According to r2SCAN with HSE06 band edges, the Si(110)/ZrC interface (remark: this method failed its lab check) has an Ec − EF at the interface of 0.52 eV and an EF − Ev at the interface of 0.60 eV.

At the r2SCAN with HSE06 band edges level, CaPb3 on ZnO(10-10) (remark: this method failed its lab check) shows an Ec − EF at the interface of -0.04 eV and an EF − Ev at the interface of 2.54 eV.

At the r2SCAN+rVV10 with HSE06 band edges level, the L12 Ni3Si(110)/chalcopyrite CuInTe2(110) interface (remark: this method failed a lab check: a barrier's change between two metals on one substrate) shows an Ec − EF at the interface of 0.31 eV and an EF − Ev at the interface of 0.52 eV.

At the r2SCAN+rVV10 with HSE06 band edges level, the hexagonal Hf(10-10)/tetragonal BaAl2Te4(100) interface (remark: this method failed a lab check: a barrier's change between two metals on one substrate) shows an Ec − EF at the interface of 0.30 eV and an EF − Ev at the interface of 1.71 eV.

At the r2SCAN with HSE06 band edges level, Sm on CdSe(0001) (remark: this method failed a lab check: a barrier's change between two contacts on one III–V crystal; this method failed a lab check: a barrier's change between two nitrides or other such compounds on Si or Ge; 4f levels left out) shows an Ec − EF at the interface of -0.14 eV and an EF − Ev at the interface of 1.55 eV.

At the r2SCAN with HSE06 band edges level, Ta2Co on 3C-SiC(001) (remark: this method failed its lab check) shows an Ec − EF at the interface of 0.59 eV and an EF − Ev at the interface of 1.63 eV.

According to r2SCAN+rVV10 with HSE06 band edges, a film of Ni(001) on orthorhombic perovskite-type CaSnO3(001) has an Ec − EF at the interface of 0.85 eV.

At the r2SCAN with HSE06 band edges level, RuO2 on InAs(001) (remark: this method failed a lab check: a barrier's change between two contacts on one III–V crystal; this method failed a lab check: a barrier's change between two nitrides or other such compounds on Si or Ge) shows an Ec − EF at the interface of -0.45 eV and an EF − Ev at the interface of 0.70 eV.